First-principles data

r²SCAN run on Sc₄CN in P2/m finished: G-modulus = 45.6 GPa, elastic modulus (E) = 118 GPa, Poisson's coefficient ν = 0.29, density ρ = 3.36 g/cm^3, bulk modulus = 92.5 GPa, universal anisotropy index A^U = 4.5
r²SCAN shifted to the HSE06 gap run on ErO(OH) in P2₁/m (remark: 4f levels left out) finished: threshold energy for direct absorption of 1 per micrometer = 6.26 eV, theoretical energy difference ΔE (absorption onset minus band gap) = 0.54 eV, threshold energy for direct absorption of 10 per micrometer = 6.70 eV, α_direct at λ = 589 nm = 0.00 per μm, ideal solar conversion efficiency of a 0.5 micron thick PV cell without phonon-assisted absorption = 0.0 %
r²SCAN run on Y₂Pd₃Au₂ in C2/m finished: interband ε2 at 0.5 eV = 44, interband ε2 at 0.75 eV = 38, interband ε2 at 1 eV = 28, interband ε2 at 1.25 eV = 23, interband ε2 at 1.5 eV = 19, interband ε2 at 2 eV = 14
r²SCAN run on SrNiGe₂ in R3̄m finished: bandwidth of hyperbolic dispersion = 0.00 eV, mean imaginary part of the interband dielectric function from 800 to 2500 nm = 15
r²SCAN run on Na₄TlF₅ in C2/m finished: electron m* (∥ b) = 0.21 m0
r²SCAN run on Ni₂PtSi in P4/mmm finished: number of electrons in occupied 3d states per Ni atom = 8.9, band center ε_3d − EF of occupied Ni states = -1.95 eV, number of electrons in occupied 5d states per Pt atom = 9.0, band center ε_5d − EF of occupied Pt states = -4.59 eV, number of electrons in occupied 3p states per Si atom = 2.9, band center ε_3p − EF of occupied Si states = -5.44 eV
r²SCAN+U run on inverse spinel CuCo₂O₄ in Imma finished: Co–O nearest-neighbor distance = 1.91 Å, Cu–O nearest-neighbor distance = 1.97 Å
r²SCAN run on Fe₃Pd₂ in P4/mmm finished: minimum Fe–Fe interatomic distance = 2.49 Å, Fe–Pd nearest-neighbor distance = 2.64 Å
r²SCAN run on La₈CoRh₂Ir in P2/m finished: ρλ along the worst axis = 27.1 ×10⁻¹⁶ Ω m²
r²SCAN+U run on Na₄V₂(PO₄)₃ in Cc finished: 3d-projected local density of states at the Fermi level per eV per vanadium atom = 2.43, 3p-projected local density of states at the Fermi level per eV per phosphorus atom = 0.011, 2p-projected local density of states at the Fermi level per eV per oxygen atom = 0.059
r²SCAN+U run on Ba₄NiTa₁₀O₃₀ in C2 finished: hull distance = 25 meV per atom, density ρ = 7.95 g/cm^3, formation energy E_f calculated with spin–orbit coupling (SOC) = -3.236 eV/atom
r²SCAN+rVV10 shifted to the HSE06 gap run on Ba₂ZnSnSe₅ in Cmc2₁ finished: theoretical energy difference ΔE (absorption onset minus band gap) = 0.08 eV, threshold energy for direct absorption of 10 per micrometer = 2.42 eV, α_direct at λ = 589 nm = 7.1 per μm, ideal solar conversion efficiency of a 0.5 micron thick PV cell without phonon-assisted absorption = 20.6 %